| crystal | symmetry | case | method | remark | result |
|---|---|---|---|---|---|
| AgPt5Si | P4/mmm | - | r2SCAN + Boltzmann transport with electron-phonon scattering | this method missed its lab check | phonon-limited electrical resistivity along a at 295 K 12.5 micro-ohm cm; ρc(295 K), phonon-limited 14.9 micro-ohm cm; 295 K lattice-scattering resistivity ρph (harmonic mean over the three principal axes) 13.2 micro-ohm cm; phonon-limited electron mean free path at 295 K, calculated as ρλ divided by the phonon-limited resistivity 6.33 nm |
| ZrCl4 adsorbed on the clean GaN(10-10) surface | - | coverage 1.01 per nm², intact | RPBE-D3//r2SCAN+rVV10 | not checked against measurements | E_ads (negative for stable adsorption) -3.53 eV |
| reaction Al(CH3)(Cp)* → Al(CH3)* + (Cp)* on Al/Co-terminated CoAl(110) | - | - | harmonic transition-state theory on optB88-vdW//rev-vdW-DF2 | the same calculation in rev-vdW-DF2 missed its lab check on barriers | base-10 logarithm of the forward reaction rate constant in s⁻¹ at 200 °C 7.9; base-10 logarithm of the forward reaction rate constant in s⁻¹ at 300 °C 8.9; base-10 logarithm of the forward reaction rate constant in s⁻¹ at 400 °C 9.6; log10 of the reverse rate constant in s⁻¹ at 300 °C, per site at unit coverages 8.7 |
| a shorted capacitor of tetragonal (P4mm) BaTiO3 (001) between SrO-ended SrRuO3(001) electrodes | - | 17 cation planes thick, ending in TiO2, at -2.2% biaxial strain, cubic perovskite SrRuO3 strained to fit the film, abrupt single-domain model, planes counted from the interface that the polarization points away from | r2SCAN+rVV10 | not checked against measurements | mean Bader charge per cation in cation plane 7 2.28 e; mean Bader charge per cation in cation plane 8 1.56 e; mean Bader charge per cation in cation plane 9 2.28 e; mean Bader charge per cation in cation plane 10 1.56 e; mean Bader charge per cation in cation plane 11 2.28 e; mean Bader charge per cation in cation plane 12 1.56 e |
| a-InGaZnO4 cooled at a rate of 270 × 10¹² K/s | - | O atom (bonded to 1 In, 1 Ga and 1 Zn; 3.08 Å from the defect) at an O vacancy holding one H (charge +1; as H on metal; the missing O was bonded to 2 In and 1 Ga; nearest metals Ga at 1.9 Å, In at 2.3 Å, In at 2.6 Å, Zn at 2.8 Å and In at 3.1 Å) | HSE06 on r2SCAN geometries | such values missed their lab check; a learned potential made the glass | NQCC C_Q for ¹⁷O 5.10 MHz |
| adsorbed AlCl3 on bare Al(111) | - | coverage 0.91 per nm², intact | r2SCAN+rVV10 | - | Δφ upon adsorption 0.70 eV |
| adsorbed Si2H6 on bare Cu(111) | - | coverage 1.14 per nm², intact | rev-vdW-DF2 | partly dissociated, with a bond stretched by over 18%; at best metastable, as a reacted form is lower in r2SCAN+rVV10 | shortest Si-Cu bond length between adsorbate and surface 2.37 Å |
| Ga5Pd13 | C2/m | r2SCAN structure, axes b < c < a | r2SCAN + Boltzmann transport with a constant mean free path | this method missed its lab check | apparent Hall density at T = 295 K based on the magnitude of the average RH 2.83 ×10²² cm⁻³; ratio of Hall mobility to mean free path (in nm) at 295 K 1.01 cm²/Vs |